Calculated properties

| formula | space group | system | theory | remark | result |
|---|---|---|---|---|---|
| monoclinic HfO2 | - | nearest-neighbor N_O–N_O pair, on the O site with 3 Hf neighbours at a mean 2.08 Å and the O site with 3 Hf neighbours at a mean 2.08 Å, net spin 0 μB at charge 0 and 1 μB at charge -1, in a metastable form at charge -1 | HISS | it has rearranged away from the named sites; one charge is never the lowest (negative U); this method missed its lab check | (0/-) level relative to the valence band maximum 5.67 eV; (0/-) level's depth below the conduction band minimum 0.91 eV |
| alpha-Al2O3 | R-3c | C on O's site next to Si on Al's site, in its lowest form at each charge | DD-r²SCAN | not checked against measurements | (0/-) level relative to the valence band maximum 6.09 eV; pressure derivative of the (0/-1) level position above the valence-band maximum 13 meV/GPa; pressure derivative of the (0/-1) level depth below the conduction-band minimum 37 meV/GPa |